Calculated properties

Formula & Space group & Case & Theory & Remark & Result \\
\hline
hydroxylated monoclinic HfO2(-111), with 2.3 terminal OH and 2.3 bridging OH per nm² & - & reaction O-SiH2(NHtBu)* + H2O → O-SiH2(OH)* + tBuNH2 (co-reactant's ligand exchange; following O-H* + SiH2(NHtBu)2 → O-SiH2(NHtBu)* + tBuNH2; the grafted Si is bonded to two O of the surface), 1.31 nm² cell & RPBE//r2SCAN+rVV10 & r2SCAN+rVV10 missed its lab check on barriers; a higher saddle may lie on the way; other bonds change too; the barrier may be largely the molecule's release from another site & reverse barrier (from the adsorbed products) 1.97 eV \\
SiO2 & P41212 & α-cristobalite structure, in shear on (010) along [100], other stresses relaxed & DFT (PBEsol) & - & true shear stress (at 1.4% shear strain) 0.36 GPa; true shear stress (at 3.5% shear strain) 0.91 GPa; true shear stress (at 7% shear strain) 1.80 GPa; true shear stress (at 10.5% shear strain) 2.67 GPa; true shear stress (at 14% shear strain) 3.51 GPa; true shear stress (at 17.5% shear strain) 4.33 GPa \\